TiCoPtAl in Pmma by r2SCAN → E_f -0.6 eV/atom
Ti4Si5Ge3 in Cm, lattice fixed to that of Zr4Si5Ge3 by PBEsol → average DOS within approximately ±0.4 eV of the Fermi level 0.426 states/eV per atom
BaCu2O2 in I41/amd by PBEsol → theoretical energy gap 1.3 eV
Sr3BiO6 in R-3 by OFR2 → E_f -2.1 eV/atom
TaCo in Immm by PBEsol → shear sound speed (polycrystalline) 2.344 km s⁻¹, Debye temperature derived from elastic moduli 325.9 K
yttrium orthoscandate in Pmn21 by PBEsol → effective mass of electrons 0.69 m_0
Mn5Au3 in P4/mmm by PBEsol+SOC (remark: not the ground state) → net magnetic moment μ 2.2 Bohr magnetons per atom
VPtTe4 in P2/m by LDA → volume 25 Å3/atom
La5CSe4 in I4 by r2SCAN → E_f -1.9 eV/atom
Pb2Zn3HgTe6 in C2/m by PBEsol → average DOS within approximately ±0.4 eV of the Fermi level 0.315 states/eV per atom
C4H12F4O2S2Sn2 in P-1, 4.5 GPa by rVV10 → theoretical energy gap 3.7 eV
BaSrCrNbO6 in F-43m, spin polarisation off by r2SCAN → lattice parameter along the a axis 7.921 Å, ρ 6.225 g/cc, average nearest-neighbor distance ⟨d_NN⟩ 2.130 Å
CdGeZn2O4 in P2/m by LDA → theoretical energy gap 0.6 eV
Sc2Ru3Co in R-3m, [0001] axis strained uniaxially by +1% by PET-OMat-S (machine-learned potential) → energy relative to the unstrained structure 1.066 meV per atom, uniaxial stress σ (positive in tension) 2.175 GPa
NbCo2 in P63/mmc, [0001] axis strained uniaxially by -0.5% by HSE06 → theoretical energy gap 0.0 eV [experiment: unstrained NbCo2 (MgCu2 type, Fd-3m): band gap 0 eV (a metal, no gap)]
Ta4Co7Ag in R-3m, [1-100] axis strained uniaxially by -3% by HSEsol → average DOS within approximately ±0.4 eV of the Fermi level 0.544 states/eV per atom, spin polarization near the Fermi level 13.52 %, maximum spin magnetic moment on a single atom 2.098 μB